Simulation summary

## Au2In2BiSb in P-4m2, +2% (001) biaxial strain
HSE06 results
cell volume per atom: 26.1 Å^3/atom

## In5GaP4Sb2 in P3m1
r2SCAN results
E_f: -0.26 eV/atom

## Rb2NaAgTiS4 in C222
MACE-MPA-0+D3(BJ) (machine-learned potential) results
polycrystalline shear modulus in the Voigt-Reuss-Hill approximation: 10.16 GPa
polycrystalline Young's modulus (Hill): 26.59 GPa
Hill-averaged Poisson ratio: 0.308
longitudinal sound speed in the polycrystalline material: 3.387 km s⁻¹
vt (polycrystal): 1.782 km s⁻¹
elastic-constant Debye temperature TD: 196.4 K

## ZnIn2GeO6 in R-3
LAK results
remark: doubtful: it includes the strain energy of another functional's geometry
E_f: -1.82 eV/atom

## CsRhTe2 in R-3m
PBEsol results
effective mass of electrons: 0.17 mₑ

## MgIn3 in Pm-3m
HISS+SOC results
average DOS within approximately ±0.2 eV of the Fermi level: 0.308 states/eV per atom

## Ru2Ni4AlGe5 in I4/mmm
LDA results
remark: doubtful: it includes the strain energy of another functional's geometry
E_f: -0.25 eV/atom

## K2HfRuO6 in Fm-3m, in the unit cell of K2NbRuO6
HSE06 results
remark: doubtful: a missing or small moment may come from starting with too little spin, or none
average DOS within approximately ±0.2 eV of the Fermi level: 0.405 states/eV per atom

## cinnabar CdTe in P3121, +2.4% biaxial strain in the (10-10) plane
PBEsol results
ΔE vs. the undeformed cell: 7.335 meV atom⁻¹
average in-plane stress (σxx + σyy)/2 (tensile > 0): 1.578 GPa

## Al3PAs2 in P3m1, +1.6% (0001) biaxial strain
r2SCAN results
lattice parameter a: 4.028 angstrom
unit-cell parameter c: 9.640 angstrom
ρ_calc: 3.208 g/cm3
mean nearest-neighbour distance: 2.426 angstrom
smallest first-neighbour distance of arsenic: 2.457 angstrom
longest As bond length in the first coordination shell: 2.465 angstrom

## Hg4Zn2S3Se3 in P3m1
revPBE0 results
calculated minimum direct energy gap: 1.127 eV

## zinc-blende Si0.5Ge0.5, [001]–[110] shear strain: +1.2%
PET-MAD-S 1.6 (machine-learned potential) results
ΔE vs. the undeformed cell: 0.542 meV atom⁻¹
shear stress: 0.689 GPa

## Ti3SSe5 in P3m1, 2 GPa
rVV10 results
lowest q = 0 optical phonon frequency ν_opt (minus sign if imaginary): 31.21 cm⁻¹

## ilmenite-type MgGeO3 in R-3, -1.5% biaxial strain in the (10-10) plane
MACE-MPA-0+D3(BJ) (machine-learned potential) results
lowest q = 0 optical phonon frequency ν_opt (minus sign if imaginary): 193.3 cm⁻¹

## Pd2Si in P4/nmm
HSE06 results
remark: doubtful: it includes the strain energy of another functional's geometry
E_f: -0.80 eV/atom
experimental value: Pd2Si (P-62m): formation enthalpy -240 kJ/mol, or -0.828 eV/atom (298 K)

## Si7Ge9 in P3m1
PET-OMat-S (machine-learned potential) results
cell volume per atom: 22.2 Å^3/atom

## ordered HgS0.8Te0.2 in I-4m2
Stillinger-Weber (force field) results
polycrystalline shear modulus in the Voigt-Reuss-Hill approximation: 20.14 GPa
polycrystalline Young's modulus (Hill): 54.47 GPa
c11: 86.69 GPa
c12: 43.28 GPa
c13: 52.49 GPa
c33: 83.04 GPa

## ordered Sn0.75Ge0.25O2 in P-4m2, 5 GPa
r2SCAN results
low-frequency dielectric constant: 12.2

## orthorhombic CaGeO3 perovskite, -2.25% (100) biaxial strain
r2SCAN results
low-frequency dielectric constant: 15.6
experimental value: CaGeO3 (perovskite, Pnma): static permittivity 25 (approximate, decompressed high-pressure phase, infrared reflectivity)

## LaGd2In3 in P4/mmm
PBEsol results
net magnetization: 2.46 μB/atom

## chalcopyrite ZnSiAs2
PBEsol results
remark: without LO-TO splitting
highest phonon wavenumber at q = 0 (without LO–TO splitting): 390 cm⁻¹

## InAlAsSb in P2221
PBEsol results
cell volume per atom: 28.4 Å^3/atom

## Ni2Ge in P63/mmc
r2SCAN results
remark: without LO-TO splitting
highest phonon wavenumber at q = 0 (without LO–TO splitting): 297 cm⁻¹

## Zr2Te in P-3m1
LDA results
average DOS within approximately ±0.2 eV of the Fermi level: 0.434 states/eV per atom
average Fermi velocity: 2.121 10⁵ m/s